Computed values

| compound | symmetry | system | functional | remark | ΔHf [eV per atom] |
|---|---|---|---|---|---|
| ordered In0.5Ga0.5Te | - | two-dimensional (2D) nanosheet | MACE-MPA-0+D3(BJ) (machine-learned potential) | - | -0.23 |
| tetragonal CuAuSn | I4/mmm | - | DFT-PBEsol | - | -0.12 |
| trigonal Zr2Si4C3Ge3 | P3m1 | - | rev-vdW-DF2 | - | 0.10 |
| CdInAlS4 | - | sheet | TPSS | doubtful: it includes the strain energy of another functional's geometry | -0.72 |
| monoclinic In3Al2GaP3As3 | Cm | - | PET-MAD-S 1.6 (machine-learned potential) | - | -0.47 |
| rhombohedral YLuAl2O6 | R3 | - | MACE-MPA-0 (machine-learned potential) | - | -3.45 |
| Eu2Ir3Ga9 | Cmcm | - | PBE+U | - | -0.56 |
| cubic Hg3GaN | Pm-3m | - | DFT (LDA) | - | 0.74 |